Computed values

Compound & Space group & System & Method & Remark & log₁₀ c$_v$ for 50% P trapping at 100 °C (c$_v$ in vacancies per host atom) & log₁₀ c$_v$ for 50% P trapping at 400 °C (c$_v$ in vacancies per host atom) & log₁₀ c$_v$ for 50% P trapping at 800 °C (c$_v$ in vacancies per host atom) \\
\hline
Co & Fm-3m & P trapped at a vacancy, ferromagnetic & r2SCAN on rescaled RPBE geometries & not checked against measurements; this functional tends to overestimate metals' moments & -62.0 & -34.5 & -21.8 \\
NiSi & Pnma, orthorhombic & P at a vacancy trap on the Ni sublattice & PBEsol on rescaled r2SCAN geometries & not checked against measurements; the lowest interstitial has a host atom off its site, which may take a high barrier to reach; in the undisturbed crystal it would dissolve less, bind to vacancies much more strongly and perhaps move faster & -27.0 & -15.0 & -9.5 \\
MoSi$_2$ & I4/mmm, tetragonal & P at a vacancy trap on the Mo sublattice & r2SCAN+rVV10 on rescaled r2SCAN geometries & not checked against measurements & -54.0 & -30.3 & -19.3 \\